Computed values

At the HSE12 level, a (101) slab of Zn₂SiO₄ (zinc silicate) [I4̄2m, No. 121] (4.0 Å thick) shows a CBM depth below vacuum of 3.27 eV.
At the GGA-PBEsol level, the (110) surface of Tl2ReCl2Br4 [C2/m] (17.2 Å film) (remark: not the ground state) shows a magnetic moment of 0.33 Bohr magnetons per atom.
According to r2SCAN+D3(BJ)-ATM, a neutral Al vacancy (site 1 of 3) in Sr2Zn3Al4Si [P-4m2] (30-atom cell) has an electronic DOS in a window of about ±0.4 eV centered on the Fermi energy of 0.346 states/eV per atom.
According to r²SCAN, Zr₂GaSe₄ [P2/m, No. 10] has a calculated bandgap of 0.00 eV.
According to GGA-PBEsol, the neutral V_Mg defect (next to 3 Ga, 1 Mg and 12 Zn) in Mg₃Zn₈Ga [Cm, No. 8] (36-atom host supercell, chemical potentials taken from the elemental phases) has a formation energy E_f of 1.07 eV.
At the HSE06+D3(BJ) level, a freestanding sheet of Pd₅SnTe₂ [I4/mmm, No. 139] (number of layers: 2) (remark: doubtful) shows a work function Φ of 4.59 eV.
According to rVV10, a neutral Hf vacancy (next to 2 S, 2 Se and 2 Te) in Hf4SSe6Te [Cm] (36-atom cell, from the pure elements) has a formation energy E_f of 5.29 eV.
According to HSE, the (001) surface of ScBiO3 [P21/c] (15.0 Å film) has a mean NN distance of 2.074 Å, an extent of the slab's atomic coordinates along the surface normal of 13.71 Å and a minimum distance between any two atoms of 1.970 Å.
At the rVV10 level, SbP [P-1] shows an electronic DOS in a window of about ±0.2 eV centered on the Fermi energy of 0.184 states/eV per atom and a Fermi velocity averaged over the Fermi surface of 9.351 10⁵ m/s.
According to LDA, the neutral V_Se defect (site 1 of 5) in Zr₄SnSe₅Te₅ [P3m1, No. 156] (calculated in a cell of 45 atoms) has an electronic DOS in a window of about ±0.4 eV centered on the Fermi energy of 0.366 states/eV per atom.
According to r²SCAN, the F_O defect in La₃BiO [R3̄m, No. 166] (1-in-7 replacement) has a cell length a of 7.186 Å, a length of lattice vector c of 8.791 Å, a ⟨dNN⟩ (dopant site, 6-fold coordination) of 2.605 Å and a ΔV/V (per-atom volumes) of 0.489 %.
At the HSE03 level, a (110)-oriented Ag₂PbBr₄ surface [C2/m, No. 12] (12.7 Å thick) shows a calculated minimum direct energy gap of 3.452 eV.
At the LDA level, Ir₄AgRh₂ [Amm2, No. 38] (remark: doubtful: it includes the strain energy of another functional's geometry) shows an E_form of 0.19 eV per atom.
According to PBEsol+D3, a (010)-oriented MgHgS₂ surface [Cm, No. 8] (6.2 Å thick) has an ionization energy of 5.92 eV.
At the rev-vdW-DF2 level, CuSbSeTe [C2/m, No. 12] shows a cell length a of 7.225 Å, a b-axis length of 4.178 Å, a length of lattice vector c of 13.94 Å, a volumetric mass density of 6.281 g/cc, a mean NN distance of 2.706 Å and a mean bond length at the Se site for 3-fold coordination of 2.809 Å.
According to r2SCAN+D4, a (001)-oriented Sr₈Ag surface [I4/mmm, No. 139] (8.8 Å thick) (remark: doubtful) has an electronic DOS in a window of about ±0.2 eV centered on the Fermi energy of 1.089 states/eV per atom.
At the r2SCAN+D3(BJ) level, a freestanding sheet of InSbSe [Pm, No. 6] (1 ML) shows a cleaving energy of 0.26 J/m2.
At the GGA-PBEsol level, the neutral V_Cl defect in a sheet of CaPb₂O₂Cl₂ (calculated in a cell of 35 atoms) (remark: doubtful: the moment doesn't fit the electron count, so bands are partly filled on this k-mesh) shows a net spin magnetic moment per cell of 0.504 μ_B and a largest on-site spin moment of 0.010 μ_B.
According to vdW-DF-C09, V4AuC3 [P63/mmc] has an electronic DOS in a window of about ±0.4 eV centered on the Fermi energy of 0.581 states/eV per atom.
At the HSE level, a neutral Cu-on-Pd antisite (site 6 of 7) in Pd14CuBi [Amm2] (32-atom cell) shows an electronic DOS in a window of about ±0.4 eV centered on the Fermi energy of 0.891 states/eV per atom.
At the GGA-PBEsol level, Mg₆Pt₅Ag [P2/m, No. 10] (remark: without LO-TO splitting) shows a highest phonon wavenumber at q = 0 (without LO–TO splitting) of 361 cm-1.
According to N12, Ba6ScPbO2 [Fm-3m] has a K0 of 30 GPa.
At the rMS-RPBEl level, a neutral Cl vacancy in CsSbCl6 [R-3] (32-atom cell, from the pure elements) (remark: doubtful: it includes the strain energy of another functional's geometry) shows a formation energy E_f of 0.96 eV.
According to MACE-MPA-0 (machine-learned potential), TiNb3C2P2 [P3m1] has a C44 of 164.7 GPa, a Poisson's ratio (Voigt–Reuss–Hill average) of 0.263, a speed of sound (longitudinal, polycrystalline) of 7.953 km/s, a shear sound speed (polycrystalline) of 4.508 km/s and a Debye temperature derived from elastic moduli of 628.3 K.
According to MACE-MPA-0 (machine-learned potential), W₂Pd₃Pt₃ [C222, No. 21] has a polycrystalline shear modulus in the Voigt-Reuss-Hill approximation of 106.8 GPa, a polycrystalline Young's modulus (Hill) of 282.2 GPa, a highest phonon frequency at q = 0 for the cell used in the calculation of 208.9 cm-1, a ΔH_mix relative to WPd₃ (I4/mmm) and WPt₃ (I4/mmm) of -18.61 meV/atom, a Poisson's ratio (Voigt–Reuss–Hill average) of 0.321 and a speed of sound (longitudinal, polycrystalline) of 4.849 km/s.
According to HSE, the Pd_Pt defect in Sr₅PtAg₂ [P1̄, No. 2] (1-in-4 replacement) has an electronic DOS in a window of about ±0.4 eV centered on the Fermi energy of 0.515 states/eV per atom.
At the BEEF-vdW level, a (100)-oriented PtNi₂Cu₅ surface [I4/mmm, No. 139] (9.0 Å thick) shows a work function Φ of 5.10 eV.
At the GGA-PBEsol level, a (100)-oriented BaVNiAs₂ surface [I4̄m2, No. 119] (4.0 Å thick) shows a magnetic moment of 0.20 Bohr magnetons per atom.
According to HSE, CaLa₁₃Zr₂ [P4/mmm, No. 123] (far configuration) has an electronic DOS in a window of about ±0.4 eV centered on the Fermi energy of 1.224 states/eV per atom.
At the GGA-PBEsol level, the (10-10) surface of MgAu4CuAl2 [R-3m] (3.9 Å film) shows a surface energy σ of 1.18 J/m2.
At the r²SCAN level, CuSbSnS₄ [Imma, No. 74] shows an electronic DOS in a window of about ±0.4 eV centered on the Fermi energy of 0.219 states/eV per atom.
According to r2SCAN+SOC, the Zr_La defect in La₂Cu₂O₅ [P4₂/m, No. 84] (1-in-8 replacement) (remark: doubtful: it includes the strain energy of another functional's geometry) has a substitution energy of 0.03 eV.